Simulation summary

| crystal | case | functional | remark | result |
|---|---|---|---|---|
| conversion of HF and Si(GeH3)2(SiH3)(SiH2OH) to SiH2F(OH) and SiH(GeH3)2(SiH3) in an aqueous medium | 1 molar in pure water, molecules treated as undissociated, explicit solvent omitted | LC-ωPBE-D3(BJ)/SMD//B3LYP-D4 | checked against only a few measurements; the continuum hydrates HF too weakly | Gibbs energy of reaction at 25 °C -120.1 kJ/mol |
| hydroxylated α-Al2O3(0001) surface with 15.3 bridging OH groups per nm² | surface Al atom (bonded to 5 O; 1.4 Å below the adsorbate-free surface's top heavy atom) beside intact adsorbed MoOCl4, coverage = 0.73/nm2 | r²SCAN ΔSCF on r²SCAN+rVV10 geometries | its lab check passed, but had no case like this; its calibration, in a metal, may not carry over; a bond of the surface opens | core-level Al 2p3/2 binding energy (from the vacuum level of the adsorbate-free surface, calibrated to one measured line) 77.95 eV |